compound & symmetry & case & functional & remark & net magnetic moment [μB/atom] & lab value \\
\hline
VP$_2$O$_7$ & P2$_1$, No. 4 & (100) plane strained biaxially by +2.4% & PBEsol+U & - & 0.10 & - \\
FeNi3 & Pm-3m & on the lattice of FePd3 & optB88-vdW & - & 1.27 & unstrained Fe0.25Ni0.75 (alloy, Fm-3m): saturation moment per atom 1.15 μB (single crystal, 300 K, disordered, volume magnetization) \\
BiFe2O6Ti & R3 & under 6 GPa pressure & HSE06 & not the ground state & 0.90 & - \\
MoCr$_3$O$_8$ & Cmmm, No. 65 & at 1.5 GPa & PBE & - & 0.67 & - \\
Cu$_2$NiMn$_3$O$_8$ & R-3m, No. 166 & - & r2SCAN & - & 0.79 & CuNi0.5Mn1.5O4 (alloy, spinel): saturation moment per atom 0.45 μB (4.2 K) \\
BiRuAl$_2$O$_6$ & R3, No. 146 & - & SCAN & - & 0.00 & - \\
CaMn$_2$Sb$_2$ & P-3m1, No. 164 & at 2 GPa & PBE & - & 0.00 & - \\
VPtTe$_4$ & P2/m, No. 10 & - & r2SCAN+rVV10 & - & 0.30 & - \\